Calculated properties

## CdS [F-43m], in tension along [111], other stresses relaxed
RPBE results
remark: not checked against measurements
engineering tensile strain at peak stress: 12.5 %

## cell of 16 BaO formula units in the NaCl structure with 2 Mg substituting for Ba, Cm (No. 8), single SQS cell at zero stress, a ≤ b ≤ c in the pseudocubic setting
PBEsol on r²SCAN+rVV10 geometries results
remark: not checked against measurements
avg. O Born effective charge (BEC, aa component): -2.59 e
bb component of the Born effective charge tensor averaged over O sites: -2.59 e
Born effective charge along c averaged over all O ions: -2.59 e

## monoclinic zirconia [P21/c], C substitutional on O adjacent to a Ca substitutional on Zr (C_{O}–Ca_{Zr}), -2 charge state, on the oxygen site with 3 zirconium neighbors between 2.05 and 2.16 Å
r²SCAN results
remark: such values missed their lab check
initial-state O 1s BE shift vs. pristine bulk (one atom at 3.3 Å from the defect center, lower-valued of 2 distinct environments there): -0.43 eV
initial-state O 1s core-level binding energy shift relative to the pristine crystal for an atom 3.3 Å from the defect center (higher value of 2 inequivalent site types at that distance): -0.33 eV
initial-state ΔBE(O 1s) vs. defect-free crystal (single atom at r = 3.5 Å from defect center): -0.30 eV
initial-state contribution to the O 1s XPS binding-energy shift from the pristine crystal, averaged over 2 atoms 3.9 Å from the defect centre: -0.66 eV
initial-state ΔBE(O 1s) vs. defect-free crystal (single atom at r = 4.3 Å from defect center): -0.61 eV

## niobium disilicide [P6222], Ge diffusion via vacancies, at a Si lattice site with a paired Si vacancy, rich limits bounded by the pure elements or by spontaneously forming vacancies, no competing compounds included
PBEsol on r²SCAN geometries results
remark: the same calculation in r2SCAN missed its lab check; diffusion in real samples may be far faster
activation energy for diffusion including vacancy formation in the niobium-rich limit: 2.45 eV
activation energy for diffusion including vacancy formation in the silicon-rich limit: 3.44 eV

## amorphous InGaZnO4 cooled from the melt at 3 K/ps, Zn atom (bonded to 4 O; 3.39 Å from the defect) at an O vacancy with one H 2.2 Å away (charge -1; as H on metal; the missing O was bonded to 1 In, 1 Ga and 2 Zn; the metals nearest to the vacant site are Ga at 1.7 Å, Zn at 1.8 Å, Zn at 2.3 Å, In at 2.4 Å and Zn at 2.9 Å)
r²SCAN results
remark: not checked against measurements; a learned potential made the glass; metals trap two of the electrons, and in HSE06 such forms are almost never as stable as charge +1; without the cell's charged background, about 0.2 eV higher per unit of positive charge; with the core hole its sign may differ
initial-state zinc 1s core-electron binding energy minus its mean value in the film without defects: 0.57 eV
initial-state chemical shift of the Zn 1s XPS binding energy from the same atom's defect-free value: 0.36 eV

## tantalum nitride [P-62m], Cd diffusion via vacancies, on the Ta sublattice, in a pair with one Ta vacancy
PBEsol on r²SCAN geometries results
remark: the same calculation in r2SCAN missed its lab check; may not be converged with the cell's size
E_a for diffusion at constant c_v: 4.73 eV

## Ru(0001), with a quarter layer of O in hcp hollows (2×2), band of the torsion of CH3 bonded to C (mixed with the motion of the slab's own bonds; one mode per cell) at the reacting site after the step ZnEt2 → ZnEt* + Et*, simulation cell of 1.0 nm²
rev-vdW-DF2 results
remark: not checked against measurements; the product may have lower forms
IR intensity per cell with the field normal to the surface: 0.6 km/mol

## one adsorbed Ti atom on an Os(0001) substrate
r²SCAN+rVV10 results
remark: this method missed its lab check on barriers
ΔE_hop, easy direction: 0.440 eV

## 2H-MoTe2 (P63/mmc) with As on 1.56% of the Te sites (4.1×10²⁰ cm⁻³), bulk layered crystal, periodic array of neutral dopants, at the undoped r2SCAN+rVV10 lattice, no spin-orbit coupling
TASK on r²SCAN+rVV10 geometries results
remark: not checked against measurements
net magnetic moment per dopant: 0.39 μ_B
atom-resolved magnetic moment M(As): 0.04 μ_B
magnetic moment on the ligands of As: 0.12 μ_B

## BPSG with an atomic ratio B:P:Si = 3:2:14 (modeled as Si28B6P4O75), reaction B-O + CH3OH → B-OCH3 + H-O of one molecule with one B-O bond, B–O scission at a site chosen as representative, 1.35 Å bond, target B bound to 3 O, leaving-group O shared by 1 B and 1 Si with a bridging angle of 149°
r²SCAN+rVV10 results
remark: the glass is a bond-switching model; the attacked bond doesn't fully break; the energy may include a settling of the glass
change in zero-point energy from the isolated gas molecule and empty glass to the transition state: 0.01 eV
zero-point contribution to the energy of reaction (referenced to the isolated molecule and pristine glass): 0.08 eV

## amorphous In-Ga-Zn oxide (In:Ga:Zn = 2:1:2), H atom (neighbours Ga at 1.61 Å (which has 3 O), Zn at 1.86 Å (4 O); nearest O at 2.78 and 2.83 Å) at an O vacancy holding one H (charge +1; as H on metal; the missing O was bonded to 2 Ga and 1 Zn; nearest metals Ga at 1.7 Å, Zn at 2.1 Å, Ga at 2.8 Å, Zn at 2.9 Å and In at 3.4 Å)
LAK on r²SCAN geometries results
remark: such values missed their lab check, which had only other elements; a learned potential made the glass; includes a lasting rearrangement of the glass
²H quadrupole coupling constant C_Q: 0.080 MHz
asymmetry parameter η of the electric field gradient tensor: 0.12

## polar orthorhombic (Pca21) ZrO2 with N on 3.12% of the anion sites and compensating vacancies on 1.56% of the O sites, epitaxially constrained to the polar phase's +2% biaxially strained (001) plane, in its own most stable orientation, Zr32O61N2 cell
GGA-PBEsol results
remark: not checked against measurements
smallest pseudocubic lattice constant: 4.993 angstrom
second-longest pseudocubic lattice parameter: 5.155 angstrom
longest pseudocubic lattice parameter: 5.357 angstrom

## BN [P63/mmc], layered hexagonal structure, in shear on (0001) along [2-1-10], other stresses relaxed
r²SCAN+rVV10 results
ε_⊥ (normal to the slip plane) at shear strain γ = 1.4%: 0.0 %
ε_⊥ (normal to the slip plane) at shear strain γ = 3.5%: 0.1 %
ε_⊥ (normal to the slip plane) at shear strain γ = 7%: 0.4 %
ε_⊥ (normal to the slip plane) at shear strain γ = 8.8%: 0.5 %
ε_⊥ (normal to the slip plane) at shear strain γ = 10.5%: 0.7 %
ε_⊥ (normal to the slip plane) at shear strain γ = 12.2%: 0.9 %

## gas-phase protolysis of the vanadium complex V(N(CH3)2)4 by HCOOH to give V(N(CH3)2)3(HCOO) + HN(CH3)2
ωB97M-V//ωB97X-D3(BJ) results
remark: this method missed its lab check on activation energies
ΔH‡(298 K) relative to separated reactants on the doublet surface: -33.6 kJ/mol

## reactant complex of the gas-phase abstraction Rh(EtCp)(CO)2 + CH3 → Rh(cyclo[C(CHCH3)CHCHCHCH])(CO)2 + CH4, spin doublet
PW6B95-D3(BJ)//ωB97X-D3(BJ) results
remark: not checked against measurements
H_rel (298 K, separated reactants as zero): -5.3 kJ/mol

## Ga dangling bond (backed by two As and one O) with Ge in place of the Ga near the interface of Al2O3 on cation-terminated In0.5Ga0.5As(001), d = 0.4 Å into In0.5Ga0.5As, measured from interface 1 (Al2O3 on the upper, cation-terminated (001) face of In0.5Ga0.5As)
HSE results
remark: one site in one model; shallow levels aren't counted
stable charge state for E_F from E_V to E_C in In0.5Ga0.5As: 0.00 e